Simulation summary

tetragonal La2AgZn3Ga4 (P-4m2, #115), neutral Zn vacancy (5-fold site), cell size N_atoms = 30
functional: SOGGA
density of states within about 0.4 eV of the Fermi level: 0.474 states/eV per atom